First-principles data

When an aluminum adatom on iridium (111) is calculated with transition-state theory on r2SCAN+rVV10 (remark: this method missed its lab check on barriers), the rate per path of hopping in the easiest direction (25 °C) is 1.5e+08 s⁻¹, the rate per path of hopping in the easiest direction (100 °C) is 1.2e+09 s⁻¹, the rate per path of hopping in the easiest direction (250 °C) is 1.3e+10 s⁻¹ and the rate per path of hopping in the easiest direction (400 °C) is 4.8e+10 s⁻¹.
We ran transition-state theory on PBEsol with r2SCAN+rVV10's prefactor on a chromium adatom on molybdenum (110) (remark: the same calculation in r2SCAN+rVV10 missed its lab check on barriers; functionals disagree on its spin) and found that its rate per path of hopping in the easiest direction (25 °C) is 570000 s⁻¹, its rate per path of hopping in the easiest direction (100 °C) is 1.2e+07 s⁻¹, its rate per path of hopping in the easiest direction (250 °C) is 4e+08 s⁻¹ and its rate per path of hopping in the easiest direction (400 °C) is 2.8e+09 s⁻¹.
We ran transition-state theory on RPBE with r2SCAN+rVV10's prefactor on a single Cu adatom on Pd_1ML/Cu(100) (pseudomorphic) (remark: not checked against measurements; the adatom is partly embedded, or the surface buckles under it; the added element's arrangement is assumed) and found that its rate per path of hopping in the easiest direction (25 °C) is 81 s⁻¹, its rate per path of hopping in the easiest direction (100 °C) is 11000 s⁻¹, its rate per path of hopping in the easiest direction (250 °C) is 3.1e+06 s⁻¹ and its rate per path of hopping in the easiest direction (400 °C) is 7.1e+07 s⁻¹.
We ran transition-state theory on HSE06//r2SCAN+rVV10 on an isolated Mo adatom on a 1T-SnS2 monolayer (remark: the same calculation in r2SCAN+rVV10 missed its lab check on barriers; functionals disagree on its spin; the prefactor is assumed, and may be tenfold off) and found that its rate per path of hopping in the easiest direction (25 °C) is 1.1e-18 s⁻¹, its rate per path of hopping in the easiest direction (100 °C) is 2e-12 s⁻¹, its rate per path of hopping in the easiest direction (250 °C) is 3.2e-05 s⁻¹ and its rate per path of hopping in the easiest direction (400 °C) is 0.33 s⁻¹.